Computed values

At the LAK on r2SCAN geometries level, an O atom (bonded to 1 In, 1 Ga and 1 Zn; to 1 In, 1 Ga and 2 Zn without the defect; 2.45 Å from the defect) at an O vacancy holding two H (charge +2; as one H on metal and a hydroxyl; the missing O was bonded to 1 In, 1 Ga and 1 Zn; nearest metals In at 2.0 Å, Ga at 2.0 Å, Zn at 2.5 Å, Zn at 2.9 Å and Ga at 2.9 Å) in a-InGaZnO4 model prepared by cooling at 3 K/ps (remark: such values missed their lab check; a learned potential made the glass) shows a ¹⁷O quadrupole coupling constant (C_Q) of -4.25 MHz.